DFT results

With BEEF-vdW on rescaled rev-vdW-DF2 geometries, we obtain for one I atom replacing one Si atom 1.5 Å under the Si-terminated (011) face of IrSi (indexed with b < a < c) (remark: the same calculation in rev-vdW-DF2 missed its lab check on pure metals; a whole plane shifted sideways, so it may depend on the slab's size; metastable, as the impurity lies over 1 eV lower away from the site; reference state: a whole plane shifted sideways, so it may depend on the slab's size) an energy change on moving the impurity to this site from an equivalent site 4.5 Å below the surface of 0.08 eV.

With DFT-HSE06, we obtain for a hydrogen interstitial defect in Ge (ground-state structure at each charge state q) a min eig(P_ij), elastic dipole tensor, q = +1, E_F − E_VBM = 0 (positive for expansion) of 4.2 eV, an elastic dipole tensor, middle principal component, q = +1, E_F at VBM, positive if the defect expands the lattice of 4.2 eV and a P_max(q = +1, E_F = E_VBM), largest eigenvalue of the elastic dipole tensor (positive = expansion) of 8.4 eV.